DFT results

[HSEsol] sapphire (Al2O3), Zn atom occupying an Al lattice site complexed with a Zr atom occupying an Al lattice site, most stable configuration of each charge state (remark: the supercell may bias an open shell's anisotropy; not checked against measurements): ∂E^f/∂ε_biax, (001) plane, tensile ε > 0, q = -1, E_F = VBM = -557 meV/%, strain derivative of the defect formation energy for uniaxial stress along [100] (tensile strain positive), charge state -1, E_F at the VBM, minimum over defect orientations = -218 meV/%, maximum strain derivative of the defect formation energy over orientations, uniaxial tension along [100], charge state -1, Fermi level at the VBM = -183 meV/%
[r2SCAN with HSE06 band edges] cubic MgZn3Se4 (magnesium zinc selenide) in P-43m, Mo atom occupying a Mg lattice site, chemically ordered alloy: maximum stable charge state, q_max = 2 e
[PBEsol ΔSCF on r2SCAN+rVV10 geometries] OH-terminated m-ZrO2(-111) (4.5 bridging OH nm⁻²), Hf atom (bonded to 3 N and 2 C, and to 2 O of the surface) of intact adsorbed HfCp(NMe2)3, surface coverage 0.75 nm⁻² (remark: its lab check passed, but had no case like this; partly dissociated, with a bond stretched by over 18%; its calibration, in a metal, may not carry over; at best metastable, as a reacted form is lower; a bond of the surface opens; less sure for a transition metal in a compound): Hf 4f7/2 binding energy (referenced to the vacuum level of the adsorbate-free surface, calibrated to one measured line) = 20.34 eV
[r2SCAN ΔSCF on r2SCAN+rVV10 geometries] bare β-Si3N4(10-10), C atom (in C5H7O2; bonded to O and 2 C; one of 2 alike) of reacted acetylacetone (enol) (split into C5H7O2 (on Si) and H (on N)), coverage 0.76 per nm² (remark: its lab check passed, but had no case like this; other products may be lower; less sure, as electrons probably drifted into a level that the hole pulls down): C 1s binding energy (referenced to the vacuum level of the adsorbate-free surface, calibrated to one measured line) = 292.40 eV
[rev-vdW-DF2] CH2CCHC(CH2)O on Al/Cu-terminated η2-CuAl(001) (axis setting b < c < a): net atoms-in-molecules (AIM) charge of the adsorbate = -2.46 e, ΔΦ upon adsorption (1 adsorbate per 1.23 nm²) = -0.08 eV, wavenumber of the stiffest harmonic adsorbate mode = 3096 cm⁻¹
[r2SCAN ΔSCF] amorphous mixed oxide of indium, gallium and zinc in the atomic proportions 5:1:6, Zn atom (neighbours O at 1.94, 1.98 and 2.03 Å; H at 1.74 Å; nearest metal Zn at 3.01 Å; 1.74 Å from the defect) at an O vacancy holding one H (charge +1; as H on metal; the missing O was bonded to 4 Zn; nearest metals Zn at 1.9 Å, Zn at 1.9 Å, Zn at 1.9 Å, Zn at 2.2 Å and Ga at 3.4 Å) (remark: not checked against measurements; a learned potential made the glass; without the cell's charged background, about 0.2 eV higher per unit of positive charge): Zn 2p BE shift vs. mean Zn BE of the defect-free film = 0.26 eV
[RPBE//r2SCAN+rVV10] clean InP(110), etch step HF(g) → F (on 1 In) + H (on 1 P) (HF splitting its H-F bond, starting over In and P), 1.47 nm² surface cell (remark: not checked against measurements): forward barrier from the adsorbed state = 0.26 eV, saddle-point energy relative to the separated-reactant asymptote = -0.06 eV, backward activation energy E_a,b = 0.36 eV
[LAK on r2SCAN geometries] amorphous mixed oxide of indium, gallium and zinc in the atomic proportions 2:1:2, Ga atom (bonded to 4 O; 3.94 Å from the defect) at an O vacancy (charge +2; the missing O was bonded to 2 In and 1 Zn; nearest metals In at 2.2 Å, In at 2.3 Å, Zn at 2.5 Å, Zn at 2.9 Å and Ga at 3.5 Å) (remark: such values missed their lab check; a learned potential made the glass): quadrupole interaction constant C_Q of the ⁷¹Ga nucleus = -17.7 MHz